Simulation summary

| Crystal | System | Theory | Remark | NQCC C_Q for ¹⁷O [MHz] |
|---|---|---|---|---|
| InGaZnO$_4$ (amorphous, low density, 4.75 g/cm³) | O atom (bonded to 2 In and 1 Zn at 1.93 to 2.27 Å), defect-free, melt-quenched sample 1 | r2SCAN with semicore states | such values missed their lab check; a learned potential made the glass | -5.01 |